formula	symmetry	case	method	remark	result
Hg2Mg3S4Se	R3m	-	GGA-PBEsol	-	lowest ω_opt(Γ) (< 0 if imaginary) 21.52 cm⁻¹
In2Al2NSb3	P-4m2	-	GGA-PBEsol	-	atomic volume 26.2 Å^3/atom
CaScPt2Zn	I-4m2	-	LDA	doubtful: it includes the strain energy of another functional's geometry	formation energy -0.86 eV/atom
TlMgAlI2Br4	C2	-	r²SCAN	-	CBM effective mass 0.73 m₀
RbLiZnF6	P312	-1.5% uniaxial strain along [0001]	HSE	-	theoretical band gap E_g 0.00 eV
Zr5Co4Cu	P4/mmm	-	PET-OMat-S (machine-learned potential)	-	atomic volume 16.4 Å^3/atom
MgCdZnS3	R3m	+2% uniaxial strain along [11-20]	GGA-PBEsol	without LO-TO splitting	top zone-centre optical mode 356 cm⁻¹
Sc2InAlGaN5	Cm	-	HSE	-	theoretical band gap E_g 3.10 eV
CsLiTeCl6	P312	at 6 GPa	GGA-PBEsol	without LO-TO splitting	top zone-centre optical mode 379 cm⁻¹
NbSiBi	P4/nmm	-	r2SCAN+SOC	-	formation energy -0.20 eV/atom
Hf5Au	Cmmm	-	PET-MAD-S 1.6 (machine-learned potential)	doubtful: it relaxed to a cell whose proportions differ from the given one's by over 8%	lowest ω_opt(Γ) (< 0 if imaginary) 66.46 cm⁻¹
Al7As2Sb5	R3m	+1% uniaxial strain along [11-20]	LDA	-	theoretical smallest direct gap 0.297 eV